At the G0W0@r2SCAN level, PdSiS3 (space group C2/m) (start: r²SCAN) shows a least direct gap by G0W0 from r2SCAN of 2.59 eV and an excess of the least direct gap over the band gap by G0W0 from r2SCAN of 0.29 eV.